DFT results

PdUSe6 in P-1 by r²SCAN+rVV10 => nearest-neighbour spacing d(Se–Se) 2.31 angstrom, closest Pd–Se contact distance 2.50 angstrom, closest U–Se contact distance 2.74 angstrom
KCO in I4/mmm by r2SCAN => valence-band hole effective mass within the ab plane 2.5 mₑ, mh* along c 4.0 mₑ
Y10Ta4O25 in Pm by r2SCAN => occupation n_4d per Y atom 1.1, barycentre of the filled part of the Y 4d band referenced to the valence band edge Ev -2.51 eV, occupation n_5d per Ta atom 2.3, barycentre of the filled part of the Ta 5d band referenced to the valence band edge Ev -4.05 eV, occupation n_2p per O atom 4.9, barycentre of the filled part of the O 2p band referenced to the valence band edge Ev -2.13 eV
TaRh2Te6 in C2/m by r²SCAN+rVV10 => ε2^inter(3 eV) 12, ε2^inter(5 eV) 6.7
Nb2NiTe2Se4 in C2/m by r²SCAN+rVV10 => optical dielectric constant (real part, 633 nm) 9.2, imaginary part of the dielectric function at 633 nm 11
CsPuHCl6 in P1 by r²SCAN+rVV10 => VB effective density of states at 300 K 4.1e+20 cm⁻³, energy offset ΔE to the next same-spin valence band 0.05 eV, energy distance to the opposite-spin VBM 0.61 eV
C13H9Cl2N5 in P-1 by r²SCAN+rVV10 => occupation n_3p per Cl atom 5.0, barycentre of the filled part of the Cl 3p band referenced to the valence band edge Ev -3.54 eV
CaFeHf2N4 in Cmcm by r2SCAN => atomic volume 12 Å3/atom
TlBi3O4Br2 in Amm2 by r²SCAN shifted to the HSE06 gap + SOC => RI at 589 nm (along a) 2.64, index of refraction for b-polarized light (589 nm) 2.64, refractive index at 589 nm for light polarized along c 2.43
Sr2GaSnS5 in Cmc2_1 by r2SCAN => occupation n_3p per S atom 4.9, barycentre of the filled part of the S 3p band referenced to the Fermi energy -3.16 eV
MgCdS2 in P3m1 by r2SCAN => mean Mg Bader volume 6.1 Å3, mean Cd Bader volume 19.9 Å3, mean S Bader volume 30.2 Å3
Pd6In2As in P-62m by r2SCAN => unscreened intraband plasma energy 4.72 eV, smallest eigenvalue of the unscreened plasma frequency tensor 4.39 eV, Q_LSP (−ε′/ε″) at 633 nm 0.16, solar absorptance αs (opaque) 41 %, visible transmittance T_vis at a film thickness of 10 nm 23 %, hyperbolic window width 0.00 eV
α-barium dichromate by r2SCAN => effective mass of holes at an angle of 9° to [10−1] 18 mₑ, hole eff. mass (21° from ab-plane normal) 29 mₑ, mh* (∥ b) 30 mₑ
BaHg2Br6 in C2/c by r²SCAN+rVV10 => calculated minimum direct band gap with spin-orbit coupling 2.36 eV
Na3CuO2 in Ibam by r2SCAN => mean atoms-in-molecules (AIM) charge on Na 0.83 e, mean atoms-in-molecules (AIM) charge on Cu 0.36 e, mean atoms-in-molecules (AIM) charge on O -1.43 e
Zr6VBi2 in P-62m by r2SCAN => occupation n_6p per Bi atom 3.7, barycentre of the filled part of the Bi 6p band referenced to the Fermi energy -3.52 eV
Bi2HgO4 in C2/m by r²SCAN+rVV10 => calculated VBM–CBM gap 2.3 eV
BiInS2 in P2_1/m by r²SCAN+rVV10 => occupation n_6s per Bi atom 1.9, barycentre of the filled part of the Bi 6s band referenced to the valence band edge Ev -10.69 eV, occupation n_6p per Bi atom 2.4, occupation n_5s per In atom 1.3, barycentre of the filled part of the In 5s band referenced to the valence band edge Ev -4.63 eV, occupation n_5p per In atom 1.5
Pd7Cu2Ag3 in Fmmm by r2SCAN => L* value 83, redness (a*) 0.00, CIE 1976 b* coordinate 5, metric chroma C*ab 5
SbXe2F9 in Cc by r²SCAN+rVV10 shifted to the HSE06 gap => refractive index at 589 nm in a direction 13° from the a axis 1.48, index of refraction for b-polarized light (589 nm) 1.66, refractive index at 27° from [001] at a wavelength of 589 nm 1.75
Pt2Al in Pmma by r2SCAN => volume-normalised absorption cross-section of a small spherical particle in water over 400–700 nm 12 μm²/μm³, volume-normalised absorption cross-section of a small spherical particle in water over 700–1350 nm 2.6 μm²/μm³
La2Zn7Al in P-4m2 by r2SCAN => hyperbolic window width 0.00 eV, average imaginary part of the interband relative permittivity (800–2500 nm) 33
Cs4AuH2Cl in P2/m by r²SCAN+rVV10 => mean atoms-in-molecules (AIM) charge on Cs 0.79 e, mean atoms-in-molecules (AIM) charge on Au -0.78 e, mean atoms-in-molecules (AIM) charge on H -0.76 e, mean atoms-in-molecules (AIM) charge on Cl -0.85 e
Na5U2Cl12 in P-1 by r²SCAN+U => density of states at the Fermi level 0.57 per eV per atom
ScTaRuRh in F-43m by r2SCAN => unscreened intraband plasma energy 4.49 eV, lowest plasmon energy ħω_pl 13.53 eV, solar absorptance αs (opaque) 44 %, visible transmittance T_vis at a film thickness of 10 nm 30 %, average imaginary part of the interband relative permittivity (800–2500 nm) 32
Hf2CrAl in P4/mmm by r2SCAN => μ_Hf -0.13 μ_B, μ_Cr 1.14 μ_B
MgPtAs in F-43m by r2SCAN => ε2^inter(0.5 eV) 4.0, ε2^inter(0.75 eV) 2.1, ε2^inter(1 eV) 7.1, ε2^inter(1.25 eV) 13, ε2^inter(1.5 eV) 9.9, ε2^inter(2 eV) 6.8
Sr3AlN3 in P63/m by r²SCAN shifted to the HSE06 gap => index of refraction at 589 nm for light polarized perpendicular to the c-axis 2.77, refractive index at 589 nm for light polarized along c 2.35
RbK3In2Cl6 in C2/m by r²SCAN+rVV10 => formation enthalpy -1.8 eV per atom
C6H8FeN10O2S2 in C2/c by r²SCAN+rVV10 => total magnetic moment per atom 0.1 Bohr magnetons per atom
C9H6O in P2_12_12_1 by HSE06 => calculated lowest direct bandgap 3.42 eV, bandgap calculated with spin–orbit coupling (SOC) 3.27 eV
Li2MgMnF6 in R3 by r²SCAN+U => electron effective mass for density of states calculations 0.38 mₑ, effective DOS Nc (T = 300 K) 5.9e+18 cm⁻³, spacing of the two lowest conduction bands in the spin channel of the CBM 4.57 eV, ΔE from CBM to opposite-spin CBM 0.61 eV, mh* 32 mₑ, hole density-of-states effective mass 24 mₑ